Calculated properties

gaseous GeMe3(nBu) by PBE0-D3(BJ) -> dipole moment of the molecule, μ 0.11 D, HOMO energy, E$_{HOMO}$ -7.52 eV, calculated HOMO–LUMO gap 7.26 eV, zero point energy 609.0 kJ/mol, standard-state entropy at 298 K 479 J/(mol K), harmonic frequency of the mode with the highest IR intensity 837 cm-1